N on O's site in amorphous In-Zn oxide (In:Zn = 2:1), mean over sites by HISS (remark: a learned potential made the glass; not checked against measurements, and a related check on crystals missed; a single hole may be bound too weakly) => transition level ε(+/0) measured down from the CBM 0.59 eV, transition level ε(0/-) measured down from the CBM 0.65 eV, transition level ε(+/0) measured from the VBM 2.19 eV, transition level ε(0/-) measured from the VBM 2.13 eV
splitting of Rh(PF3)4* into co-products Rh(PF3)3* and PF3* on the (111) face of rhodium by optB88-vdW//rev-vdW-DF2 (remark: this method puts whole depositions too far uphill; a bond is so stretched that an adsorbate may be little more than its pieces) => energy of reaction with all species adsorbed separately -1.65 eV
amorphous gallium zinc oxide with an atomic Ga:Zn ratio of 1:5, Zn atom (neighbours O at 1.85, 2.02 and 2.07 Å; H at 1.67 Å; nearest metal Ga at 2.75 Å; 1.67 Å from the defect) at interstitial H (charge 0; as H on metal; nearest metals Zn at 1.7 Å, Zn at 1.8 Å, Zn at 3.1 Å, Zn at 3.3 Å and Ga at 3.3 Å) by LAK on r²SCAN geometries (remark: a learned potential made the glass; the structure isn't a minimum in HSE06; this form is never the stable one in HSE06) => s-projected atomic spin population (PAW sphere) 0.002 electrons, p-electron spin moment of the atom within its PAW sphere 0.012 electrons, d-projected spin population within the atomic PAW sphere 0.036 electrons
monoclinic Ga2O3, Ga-site Fe (FeGa), charge +1, spin 2, on the Ga site with 6 O at a mean 2.00 Å, about C1 symmetry, nucleus: O with 1 Fe at 1.84 Å and 2 Ga at 1.90 to 2.06 Å, 1.84 Å from the atom with the most spin by PBEsol on HSE06 geometries (remark: the ground state is unsure) => ¹⁷O Fermi contact term -6.56 MHz, anisotropic part b of the ¹⁷O hyperfine interaction (A∥ = a_iso + 2b) 3.32 MHz, eQV_zz/h at the ¹⁷O nucleus 4.73 MHz, net unpaired spin inside the atomic Voronoi polyhedron 0.146 electrons
Ru(0001) surface carrying 11.9 adsorbed hydrogen atoms per nm², with no termination before adsorption, A = 0.76 nm² per surface cell by r²SCAN+rVV10 => average Bader charge of added H at an fcc hollow site, bonded to 3 Ru -0.27 e, average d(H–Ru) (added H at fcc site, bound to 3 Ru) 1.880 Å
gas-phase electron-impact dissociative ionization As(O)H2 + e⁻ → H⁺ + As(O)H + 2e⁻ by r²SCAN-D4//ωB97X-D3(BJ) (remark: not checked against measurements) => thermodynamic threshold energy at 0 K 15.46 eV
gas-phase dissociative electron attachment e⁻ + SnCl3(OPh) → SnCl2(OPh) + Cl⁻ by ωB97M-V//ωB97X-D3(BJ) (remark: not checked against measurements) => thermodynamic threshold energy at 0 K -0.27 eV
Ca/Si co-substituted wurtzite AlN with cation-site fractions of 8.33% Ca and 8.33% Si, (0001) film, biaxial strain ε = -1%, one quasi-random cation arrangement in an Al40Ca4Si4N48 cell by LDA (remark: not checked against measurements) => unit-cell edge length a 3.092 Å, unit-cell parameter c 5.035 Å
an O vacancy in amorphous In-Ga-Zn oxide (In:Ga:Zn = 1:3:6), 154-atom sample no. 2, Fermi level at the conduction band minimum, against ½O2 by DD-PBE0 (remark: a learned potential made the glass; not checked against measurements) => formation energy of the energetically most favourable site, charge 0 2.72 eV
amorphous SiO2 with 4.1 OH per nm², MoF6 adsorbed on a full inhibitor layer of trimethoxy(propyl)silane (bound by Si(nPr)(OMe)3 + H* → SiC5H13O2* + CH4O; 2.8 per nm²), 1.45 nm² cell by transition-state theory on optB88-vdW//r²SCAN+rVV10 (remark: not checked against measurements; one patch of a glass that a learned potential made; the slab has a lower form; with estimated vibrations) => 250 °C rate constant for desorption as the intact molecule, as log10(k/s⁻¹) 13.0
amorphous Ga-Zn oxide (Ga:Zn = 2:1), O atom (bonded to 3 Ga; 2.88 Å from the defect) at an O vacancy holding one H (charge +1; as H on metal; the missing O was bonded to 2 Ga and 2 Zn; nearest metals Ga at 1.8 Å, Zn at 2.1 Å, Ga at 2.4 Å, Zn at 2.6 Å and Ga at 3.4 Å) by r2SCAN (remark: not checked against measurements; a learned potential made the glass; without the cell's charged background, about 0.2 eV higher per unit of positive charge; with the core hole its sign may differ) => ΔE_B(O 1s, initial state) with respect to the pristine-film O average 0.65 eV, ΔE_B(O 1s, initial state) with respect to the same site in the defect-free cell 0.23 eV
one gold atom on a free-standing, defect-free hexagonal BN monolayer, at the saddle point for penetration through the sheet by r²SCAN+rVV10 => vertical distance from the sheet midplane 0.23 Å, net Bader charge of Au 0.14 e, μ_Au (Hirshfeld) 0.17 μB, total spin moment of the cell 1 μB, nearest-neighbor Au–N distance 1.98 Å, nearest-neighbor Au–B distance 2.04 Å
Ir(CH2CCH2)(CO)3* on Ir(211) by rev-vdW-DF2 (remark: some starts fell apart, so it may be short-lived) => shortest bond from adsorbate Ir to surface Ir 2.73 Å, shortest C–Ir bond length between adsorbate and surface 1.92 Å, r_max(Ir–C), adsorbate-internal bonds 2.29 Å, maximum C-C bond length within the adsorbate 1.47 Å, r_max(C–O), adsorbate-internal bonds 1.19 Å
step RuHF4* + H* → RuF4* + H2* on RuAl(100) with Al termination by optB88-vdW//rev-vdW-DF2 (remark: this method puts whole depositions too far uphill) => energy of reaction with all species adsorbed separately 0.15 eV
gas-phase dissociative electron attachment e⁻ + InMe3(PMe3) → InMe2(PMe3) + CH3⁻ by B2GP-PLYP-D3(BJ)//ωB97X-D3(BJ) (remark: not checked against measurements) => thermodynamic threshold energy at 0 K 2.80 eV
oxygen vacancy in TiN(001)/a-Ta2O5/TiN(001) stack with oxygen content raised by 5.2 atoms per nm², in the a-Ta2O5 dielectric, 6.2 Å from the terminating plane of the electrode at interface 1, first shell of 3 Ta, density per area 8.6×10¹³ cm⁻² by HSE06 (remark: one site in one model) => charge state at the electrode Fermi level 2 e, Bader charge transfer from defect to electrode, in electrons gained by the electrode 0.65, shortest distance across the vacancy, Ta-Ta 3.70 Å